intermetallic ScZr7(100) surface (space group Immm, orthorhombic), 7.8 Å thick layer / N12 / computed VBM–CBM gap 0.00 eV
calcium silver selenide (CaAg2Se2) (space group P-3m1, trigonal) / HSE / formation energy -1.00 eV per atom
TiTa2 (space group I4/mmm), (110) surface, 13.9 Å film / TASK / work function φ 4.44 eV
intermetallic Sr2PtIn6(10-10) surface (space group P-3m1, trigonal), 22.8 Å thick layer / HSEsol / electronic DOS in a window of about ±0.2 eV centered on the Fermi energy 0.448 states/eV per atom
rubidium calcium thorium selenide (Rb2CaThSe4) (space group P2/m, monoclinic) / r²SCAN / a-axis length 7.495 Å / lattice parameter b 4.386 Å / cell parameter along the c axis 8.330 Å
silicon carbide (space group P3m1, trigonal), Cl(C) defect (site 2 of 5), 1 out of 20 / GGA-PBEsol (remark: doubtful) / total magnetic moment per cell 0.074 μB / largest atomic spin magnetic moment 0.001 μB
barium palladium antimonide (BaPd6Sb4) (space group P-6m2, hexagonal) / HSE / electronic DOS in a window of about ±0.4 eV centered on the Fermi energy 0.365 states/eV per atom
yttrium zirconium phosphide (YZrP2) (space group R-3m, rhombohedral), (10-10) facet, 6.6 Å thick layer / r2SCAN+D3(BJ) / work function φ 3.80 eV
Ga8Sn (space group I4/mmm), (110) surface, 12.3 Å film / r²SCAN / work function φ 4.38 eV
Hf5Fe4Cu (space group P4/mmm), (110) surface, 8.7 Å film / GGA-PBEsol / net magnetic moment μ 0.13 μB per atom
calcium cobalt arsenide (CaCo4As2), slab model of the (100) surface, slab thickness of about 14 Å, indexed in the ordered cell, As atoms nearest the surface replaced with P / HSE (remark: doubtful: the cells may be in different spin or electronic states, so their differences needn't come from the stated change) / net magnetic moment μ 0.97 μB per atom
half-Heusler ScNiSb / r²SCAN / a-axis length 6.084 Å [lab value: a = 6.065 Å (MgAgAs type (half-Heusler))]
lithium silver lutetium telluride (Li3AgLu4Te8) (space group P-3m1, trigonal) / HSE / ρ 6.904 g cm⁻³ / mean nearest-neighbour distance 3.023 Å / a-axis length 8.518 Å / cell parameter along the c axis 7.079 Å / average distance between Li and its 6 nearest neighbours 3.019 Å / average distance between Ag and its 6 nearest neighbours 3.041 Å
Ag2HgGeTe4 (space group I-4, tetragonal), Pt(Ag) defect (site 1 of 2), 1 out of 8 / AM05 / energy of substitution 0.36 eV
rubidium metavanadate(010) surface (space group Pbcm, orthorhombic), 11.3 Å thick layer / r²SCAN / surface energy 0.26 J m-2
D0c Pt3Al / PBEsol+SOC / electronic DOS in a window of about ±0.4 eV centered on the Fermi energy 0.543 states/eV per atom
intermetallic SrRh2Sn2(100) surface (space group P4/nmm, tetragonal), 6.8 Å thick layer / optB88-vdW / electronic DOS in a window of about ±0.2 eV centered on the Fermi energy 0.651 states/eV per atom
Zr2Pt2AlBi (space group I-42d), (110) surface, 4.5 Å film / HISS+SOC / IP 3.94 eV
intermetallic MgAgBi(110) surface (space group F-43m, cubic), 11.7 Å thick layer / r2SCAN+SOC / computed VBM–CBM gap 0.00 eV
Zr2Fe3Si (space group P63/mmc), (10-10) surface, 4.3 Å film / r²SCAN / surface energy 2.38 J m-2
yttrium gallium aluminum nitride (YGaAl6N8) (space group P-42m, tetragonal), neutral V(N) defect (next to 3 Al and 1 Ga), 32-atom supercell, elemental reference states / r2SCAN+D3(BJ) / formation energy E_f 5.62 eV
sodium beryllium phosphide (NaBeP) (space group P4/nmm, tetragonal), (101) facet, 13.0 Å thick layer / rMGGAC / IP 4.70 eV
intermetallic CrAu8 (space group I4/mmm, tetragonal) / PET-OMat-S (machine-learned potential) / G_VRH 19.00 GPa / Young's modulus (Voigt–Reuss–Hill average) 54.26 GPa / C11 154.2 GPa / C12 104.5 GPa / C13 118.3 GPa / C33 139.1 GPa
intermetallic Y8Ti, slab model of the (100) surface, parent-cubic {110} orientation, with a thickness of about 10 Å / GGA-PBEsol / work function φ 3.02 eV
intermetallic Cu2AgAl3 (space group P4/mmm, tetragonal) / revTPSS / electronic DOS in a window of about ±0.4 eV centered on the Fermi energy 0.309 states/eV per atom
La8As3PS4 (space group R-3m, rhombohedral), neutral As(i) defect, supercell of 32 atoms / HSE (remark: doubtful: a label or description may not fit the structure that was computed) / electronic DOS in a window of about ±0.4 eV centered on the Fermi energy 0.245 states/eV per atom
Ce3SnS8 (space group Pm-3m) / r²SCAN (remark: doubtful: the cell and its end members may not have kept one structure) / E_mix (ref. CeS2 and SnS2, both Fm-3m) 20.71 meV/atom
lithium chromium bromide (LiCrBr4), nanosheet / optPBE-vdW / largest atomic spin magnetic moment 2.912 μB
intermetallic FePd3(11-20) surface (space group R-3m, rhombohedral), 8.2 Å thick layer / r²SCAN / mean nearest-neighbour distance 2.563 Å / film thickness t from the outermost nuclear positions 6.779 Å / shortest interatomic distance d_min 2.465 Å
intermetallic CaPd3Au2(0001) surface (space group R-3m, rhombohedral), 21.0 Å thick layer / GGA-PBEsol / electronic DOS in a window of about ±0.2 eV centered on the Fermi energy 0.546 states/eV per atom
barium calcium germanide (BaCaGe) (space group Pnma, orthorhombic), Na(Ca) defect, 1 out of 8 / MACE-MPA-0 (machine-learned potential) / energy of substitution 0.81 eV
intermetallic BaCa2Au2(010) surface (space group Cmc21, orthorhombic), 14.6 Å thick layer / mBEEF (remark: doubtful) / electronic DOS in a window of about ±0.2 eV centered on the Fermi energy 0.719 states/eV per atom